DFT results

1. cubic TiBaO3, at 16 GPa: optB88-vdW electron band mass 0.54 m_e; vs expt.: TiBaO3 (phase not stated) at ambient pressure: electron mass = 10 m_e (smallest effective mass, slightly oxygen-deficient)
2. GeFBr (C2/m): LDA electron band mass 0.55 m_e
3. BaFeSbO6 (P312): r2SCAN electron band mass 1.27 m_e
4. ScBr3 (P63/m): PBEsol+SOC (remark: doubtful) electron band mass 1.32 m_e
5. CaI2 (Pnma): r2SCAN electron band mass 0.78 m_e
6. ordered Ga0.625Al0.375Te0.125Se0.875 (P3m1), -1.5% biaxial strain in the (0001) plane: rev-vdW-DF2 electron band mass 0.47 m_e
7. ordered Ge0.5Sn0.25Si0.25O2 (Pmmm), +2% uniaxial strain along [001], other dimensions held: PBEsol electron band mass 0.23 m_e
8. AgSr2O2I (R-3m): SCAN (remark: doubtful) electron band mass 0.60 m_e
9. montroydite (HgO) (Pnma), -1.6% uniaxial strain along [010]: r2SCAN+D3(BJ) electron band mass 1.26 m_e
10. Sn2H2Cl4 (P21/c), at 1 GPa: GLLB-SC (remark: doubtful) electron band mass 1.54 m_e
11. Cu2SrO2 (I41/amd), -1% biaxial strain in the (001) plane: PBEsol electron band mass 0.29 m_e
12. rhombohedral BN, at 1.5 GPa: non-SCC DFTB+LJ (tight binding) electron band mass 0.79 m_e
13. chalcopyrite CuGaTe2 (I-42d), +1% uniaxial strain along [110]: r2SCAN electron band mass 0.07 m_e
14. WSnS4 (R3m): HSE06 electron band mass 0.38 m_e
15. C10H6F6N2O2 (P-1), at 4 GPa: LDA electron band mass 1.72 m_e
16. Na2BaGeSSe3 (Cm): GLLB-SC electron band mass 0.54 m_e
17. Bi2ThLi2 (P-3m1), at 2 GPa: TM electron band mass 0.29 m_e
18. Ga4B3Sb7 (R3): PBEsol (remark: doubtful) electron band mass 0.30 m_e
19. LiRbTeBr4Cl2 (C2): PBEsol electron band mass 1.26 m_e
20. ZrHf2S5Se (P3m1): rev-vdW-DF2 electron band mass 0.63 m_e
21. TaScN2O (P4mm), at 10 GPa: TPSS electron band mass 0.27 m_e
22. SbF3 (P63/mmc): PBEsol electron band mass 4.01 m_e
23. Al2Se3S2 (Cm), on the lattice of In2Se3S2: rev-vdW-DF2 electron band mass 0.27 m_e
24. CdRb4As2 (R-3m), on the lattice of K4CdAs2: r2SCAN electron band mass 0.27 m_e